Within r2SCAN with half a core hole, an O atom (neighbours Ga at 1.87 Å (which has 4 O), In at 2.18 Å (5 O), In at 2.26 Å (3 O), In at 2.34 Å (6 O); 2.45 Å from the defect) at an O vacancy (charge 0; the missing O was bonded to 2 In and 1 Ga; nearest metals In at 1.4 Å, Ga at 1.8 Å, In at 2.9 Å, In at 3.3 Å and Zn at 3.5 Å) in amorphous oxide with a metal composition of In:Ga:Zn = 3:1:1 (1 eV broadening, energies calibrated against the measured ZnO peak) (remark: not checked against measurements; a learned potential made the glass; includes a lasting rearrangement of the glass) is found to have a maximum cross-section σ_max of the 1st of 5 O K-edge absorption peaks of 1.02 Mb, a σ_abs at O K-edge peak 2 of 5 of 0.73 Mb, an O K-edge XANES peak cross-section (peak 3 of 5) of 0.93 Mb, an oxygen K-edge X-ray absorption cross section at peak 4 of 5 of 0.57 Mb and an oxygen K-edge X-ray absorption cross section at peak 5 of 5 of 0.53 Mb.